DFT results

FeIr$_{5}$ (P$\bar{6}$2m) was studied in r²SCAN, where its resistivity times mean free path along worst axis equals 14.2 ×10⁻¹⁶ Ω m².
Within r²SCAN, La$_{3}$NiGe$_{3}$ (C2/m) is found to have a plasma frequency of 1.94 eV, a rms Fermi velocity of 2.65 ×10⁵ m/s, a resistivity times mean free path of 39.2 ×10⁻¹⁶ Ω m², a lowest plasma frequency of 1.81 eV, a highest plasma frequency of 2.07 eV and a resistivity times mean free path along best axis of 37.4 ×10⁻¹⁶ Ω m².
Within r2SCAN+rVV10, BaPtBi (Imma) is found to have a mean interband ε2 from 800 to 2500 nm of 14.
Co3RhSb4 (P2/m) was studied in r²SCAN, where its electrons per atom (filled shells, Co 3d) equals 8.0, its band centre from the Fermi level (filled shells, Co 3d) equals -1.72 eV, its electrons per atom (filled shells, Rh 4d) equals 8.5, its band centre from the Fermi level (filled shells, Rh 4d) equals -2.96 eV, its electrons per atom (filled shells, Sb 5s) equals 1.6 and its band centre from the Fermi level (filled shells, Sb 5s) equals -9.98 eV.